We ran GGA-PBEsol on Zr3SeS (space group Cmcm) and found that its formation energy is -1.22 eV per atom.